DFT results

Lu$_3$CAs in Cmcm | PET-OMat-S (machine-learned potential) | shear modulus (Hill average): 56.89 GPa | Young's modulus (Hill average): 140.6 GPa | Poisson's ratio (Hill average): 0.236 | longitudinal speed of sound in a polycrystal: 4.039 km/s | transverse speed of sound in a polycrystal: 2.376 km/s | elastic Debye temperature: 288.0 K
CoPd$_2$ in Pnma | EAM (force field) | shear modulus (Hill average): 62.39 GPa | Young's modulus (Hill average): 169.7 GPa | Poisson's ratio (Hill average): 0.360 | longitudinal speed of sound in a polycrystal: 5.098 km/s | transverse speed of sound in a polycrystal: 2.384 km/s | elastic Debye temperature: 333.9 K
YGe3 in I4/mmm, on the lattice of YSi3 | MACE-MPA-0 (machine-learned potential) | shear modulus (Hill average): 52.95 GPa | Young's modulus (Hill average): 143.4 GPa | elastic constant C11: 227.7 GPa | elastic constant C12: 114.0 GPa | elastic constant C13: 135.8 GPa | elastic constant C33: 257.7 GPa
Ca$_3$MgGe$_4$O$_{12}$ in Pm | rigid-ion Morse (force field) | shear modulus (Hill average): 108.2 GPa | Young's modulus (Hill average): 278.0 GPa | Poisson's ratio (Hill average): 0.284 | longitudinal speed of sound in a polycrystal: 8.417 km/s | transverse speed of sound in a polycrystal: 4.620 km/s | elastic Debye temperature: 705.5 K
Al$_2$B$_2$P$_3$As in P3m1 | PET-MAD-S 1.6 (machine-learned potential) | shear modulus (Hill average): 67.67 GPa | Young's modulus (Hill average): 166.3 GPa | elastic constant C11: 181.4 GPa | elastic constant C12: 45.26 GPa | elastic constant C13: 49.09 GPa | elastic constant C33: 289.5 GPa
BaLa$_2$PdO$_5$ in P4/mbm | SevenNet-0 (machine-learned potential) | shear modulus (Hill average): 43.00 GPa | Young's modulus (Hill average): 114.0 GPa | elastic constant C11: 160.2 GPa | elastic constant C12: 83.94 GPa | elastic constant C13: 73.02 GPa | elastic constant C33: 200.2 GPa
Na$_3$NpO$_4$ in Fmmm | SevenNet-l3i5 (machine-learned potential) | shear modulus (Hill average): 39.96 GPa | Young's modulus (Hill average): 98.96 GPa | Poisson's ratio (Hill average): 0.238 | longitudinal speed of sound in a polycrystal: 4.525 km/s | transverse speed of sound in a polycrystal: 2.652 km/s | elastic Debye temperature: 367.5 K
Zn$_4$MnSe$_4$Te in I$\bar{4}$ | HSE06 | shear modulus (Hill average): 24.51 GPa | Young's modulus (Hill average): 64.23 GPa | elastic constant C11: 83.35 GPa | elastic constant C12: 39.84 GPa | elastic constant C13: 46.12 GPa | elastic constant C33: 77.30 GPa
Cu$_4$Ni in I4/mmm | EAM (force field) | shear modulus (Hill average): 57.44 GPa | Young's modulus (Hill average): 150.7 GPa | elastic constant C11: 236.2 GPa | elastic constant C12: 57.19 GPa | elastic constant C13: 111.3 GPa | elastic constant C33: 168.8 GPa
Hf3TiBi2As2 in P-6m2 | PET-MAD-S 1.6 (machine-learned potential) | shear modulus (Hill average): 57.47 GPa | Young's modulus (Hill average): 145.8 GPa | highest zone-centre vibration of the computed cell: 274.8 cm⁻¹ | energy relative to the P3m1 order: -0.504 meV/atom | Poisson's ratio (Hill average): 0.269 | longitudinal speed of sound in a polycrystal: 4.064 km/s
V$_3$Co$_2$Pt in P4/mmm | MACE-MPA-0 (machine-learned potential) | shear modulus (Hill average): 82.01 GPa | Young's modulus (Hill average): 216.3 GPa | elastic constant C11: 353.1 GPa | elastic constant C12: 91.94 GPa | elastic constant C13: 152.8 GPa | elastic constant C33: 289.8 GPa
Cs$_2$PdTe$_2$ in Immm | SevenNet-l3i5+D3(BJ) (machine-learned potential) | shear modulus (Hill average): 6.87 GPa | Young's modulus (Hill average): 18.77 GPa | Poisson's ratio (Hill average): 0.365 | longitudinal speed of sound in a polycrystal: 2.417 km/s | transverse speed of sound in a polycrystal: 1.114 km/s | elastic Debye temperature: 111.5 K
Mo3Cu in Pm-3n | PET-OMAD-S (machine-learned potential) | shear modulus (Hill average): 98.67 GPa | Young's modulus (Hill average): 259.1 GPa | elastic constant C11: 423.4 GPa | elastic constant C12: 134.6 GPa | elastic constant C44: 76.15 GPa | Poisson's ratio (Hill average): 0.313
Pd7Al in Fm-3m | GFN1-xTB (tight binding) | shear modulus (Hill average): 23.10 GPa | Young's modulus (Hill average): 65.70 GPa | elastic constant C11: 158.0 GPa | elastic constant C12: 132.3 GPa | elastic constant C44: 34.22 GPa | Poisson's ratio (Hill average): 0.422
C$_6$H$_4$F$_4$Br$_2$As$_2$ in P$\bar{1}$ | PET-MAD-S 1.6+D3(BJ) (machine-learned potential) | shear modulus (Hill average): 2.74 GPa | Young's modulus (Hill average): 7.18 GPa | Poisson's ratio (Hill average): 0.310
InAlPBi in P3m1 | r²SCAN | shear modulus (Hill average): 27.59 GPa | Young's modulus (Hill average): 70.73 GPa | elastic constant C11: 94.52 GPa | elastic constant C12: 39.02 GPa | elastic constant C13: 25.69 GPa | elastic constant C33: 116.6 GPa
BaNbP$_2$ in R$\bar{3}$m | PET-OMat-S (machine-learned potential) | shear modulus (Hill average): 44.46 GPa | Young's modulus (Hill average): 112.2 GPa | elastic constant C11: 125.0 GPa | elastic constant C12: 33.49 GPa | elastic constant C13: 64.14 GPa | elastic constant C33: 146.0 GPa
Pd2AuTe6 in P-31m | PET-OMAD-S (machine-learned potential) | shear modulus (Hill average): 29.82 GPa | Young's modulus (Hill average): 78.75 GPa | elastic constant C11: 124.0 GPa | elastic constant C12: 50.26 GPa | elastic constant C13: 57.55 GPa | elastic constant C33: 87.33 GPa
LaAuOS in Cmme | SevenNet-0 (machine-learned potential) | shear modulus (Hill average): 26.33 GPa | Young's modulus (Hill average): 70.54 GPa | Poisson's ratio (Hill average): 0.339 | longitudinal speed of sound in a polycrystal: 3.649 km/s | transverse speed of sound in a polycrystal: 1.799 km/s | elastic Debye temperature: 223.1 K
NbAs$_2$ in Pa$\bar{3}$ | MACE-MPA-0 (machine-learned potential) (remark: doubtful: the cell is unstable against strain in DFT) | shear modulus (Hill average): 4.02 GPa | Young's modulus (Hill average): 11.88 GPa | Poisson's ratio (Hill average): 0.478 | longitudinal speed of sound in a polycrystal: 3.928 km/s | transverse speed of sound in a polycrystal: 0.807 km/s | elastic Debye temperature: 98.36 K
SmAu2Ge2 in I4/mmm | PET-OMat-S (machine-learned potential) | shear modulus (Hill average): 21.97 GPa | Young's modulus (Hill average): 60.96 GPa | elastic constant C11: 117.2 GPa | elastic constant C12: 63.18 GPa | elastic constant C13: 81.40 GPa | elastic constant C33: 132.7 GPa
ZrTiFe$_2$Ir$_2$In$_2$ in P$\bar{4}$m2 | PET-OMat-S (machine-learned potential) | shear modulus (Hill average): 72.81 GPa | Young's modulus (Hill average): 189.4 GPa | elastic constant C11: 266.4 GPa | elastic constant C12: 83.60 GPa | elastic constant C13: 124.7 GPa | elastic constant C33: 228.9 GPa
HfPdP in P$\bar{6}$2m | PET-OMat-S (machine-learned potential) | shear modulus (Hill average): 57.59 GPa | Young's modulus (Hill average): 154.2 GPa | elastic constant C11: 224.2 GPa | elastic constant C12: 115.1 GPa | elastic constant C13: 138.4 GPa | elastic constant C33: 205.7 GPa
Co3Ni5 in P4/mmm | MACE-MPA-0 (machine-learned potential) | shear modulus (Hill average): 109.8 GPa | Young's modulus (Hill average): 282.4 GPa | elastic constant C11: 395.1 GPa | elastic constant C12: 99.16 GPa | elastic constant C13: 166.6 GPa | elastic constant C33: 325.3 GPa